Computed values

When the alpha-AuTi$_{3}$ (111) surface (Pm$\bar{3}$m) (9.3 Å thick film) is calculated with GGA-PBEsol, the E$_{vac}$ − E$_{F}$ is 4.3 eV.
When neutral V$_{\mathrm{Se}}$ (site 2 of 2) in Mo$_{2}$SSe$_{2}$Te (P3m1) (24-atom simulation cell) is calculated with PBE+D3(BJ), the average outward relaxation of the first-neighbor shell around the defect is -0.042 angstrom and the maximum host-atom displacement is 0.047 angstrom.
We ran GGA-PBEsol on neutral V$_{\mathrm{O}}$ (site 6 of 6) in K$_{3}$NdP$_{2}$O$_{8}$ (P2$_{1}$/m) (28-atom supercell, referenced to the pure elements) and found that its formation energy E$_{f}$ is 4.6 eV.
When InGaAl2O6 (R3, no. 146) is calculated with PW91, the calculated widest gap in the density of states around E$_{F}$ is 3.021 eV and the calculated E$_{LUMO}$ − E$_{HOMO}$ is 3.021 eV.
We ran DFT-LDA on the (001) surface of FeCo$_{2}$ intermetallic (I4/mmm) (15.9 Å thick film) and found that its electronic density of states near the Fermi level (within about 0.2 eV) is 1.394 states/eV per atom, its spin polarization near the Fermi level is -36.88 % and its maximum site-projected spin moment is 2.323 μB.
When neutral V$_{\mathrm{Ba}}$ (next to 6 Bi, 9 Pd and 3 Sb) in BaPd$_{2}$SbBi (Pmm2) (30-atom simulation cell) is calculated with GGA-PBE, the electronic density of states near the Fermi level (within about 0.4 eV) is 0.550 states/eV per atom.
We ran PBE+D3(BJ) on Se$_{\mathrm{I}}$ in NiBrI (R3m) (sublattice concentration 1/8) (remark: doubtful: the moment doesn't fit the electron count, so bands are partly filled on this k-mesh) and found that its net spin magnetic moment per cell is 0.774 μB and its maximum site-projected spin moment is 1.234 μB.
We ran GGA-PBEsol on palladium platinum sulfide (PdPtS$_{2}$) (I4$_{1}$22) and found that its bulk modulus B is 130 GPa.